Rb4CsBr5 in I4/mmm, (1 1 0) surface plane, 13.9 Å film | r²SCAN | computed energy band gap: 4.85 eV
AlNi2Ti in Fm-3m | HSE | mean atomic volume: 12.5 Å3/atom
VAu3Se4 in P-43m, Sb(Se), 1 in 16 | AM05 (remark: doubtful: it includes the strain energy of another functional's geometry) | ΔE_sub: 0.88 eV
RhCaSi in P4/nmm, (1 0 0) surface plane, 14.3 Å film | r2SCAN+SOC | average DOS within approximately ±0.2 eV of the Fermi level: 0.521 states/eV per atom
anticotunnite lithium oxide, (0 0 1) surface plane, 5.8 Å film | rev-vdW-DF2 (remark: doubtful: it includes the strain energy of another functional's geometry) | surface formation energy: 0.72 J/m^2
Ga5N2PAs2 in R3m, (11-20) surface plane, 5.5 Å film | HSE (remark: doubtful: it includes the strain energy of another functional's geometry) | surface formation energy: 0.50 J/m^2
Al3CuRu in I4mm, (1 1 0) surface plane, 8.8 Å film | GGA-PBEsol | surface formation energy: 1.44 J/m^2
Al4TaHf in F-43m, v(Hf)[0], 48-atom cell, from the pure elements | HSE (remark: doubtful: it includes the strain energy of another functional's geometry) | formation energy: 2.71 eV